First-principles data

HSEsol predicts that Sc6TeO12 (space group R-3) has a theoretical least direct gap of 5.66 eV, a theoretical band gap with spin-orbit coupling of 5.67 eV, a density of 4.66 g/cm³ and an energy above competing phases of -24 meV/atom.
HSE06 gives Mg9Zn2As4Te5 (space group R-3m) a theoretical least direct gap of 1.97 eV.
HSE06 gives SrCaCdF6 (space group P4/nmm) a theoretical least direct gap of 6.17 eV and a theoretical band gap with spin-orbit coupling of 6.02 eV.
HSE06 predicts that Na2SeS (space group P-3m1) has a theoretical least direct gap of 1.79 eV and a theoretical band gap with spin-orbit coupling of 1.69 eV.